DFT results

[PBEsol+DMFT] NiCoMnV (Pmmm, No. 47): long-time d-shell moment in the paramagnet (maximum over sites) = 1.251 Bohr magnetons, largest instantaneous d-electron local moment = 2.305 Bohr magnetons, quasiparticle mass enhancement 1/Z = 2.233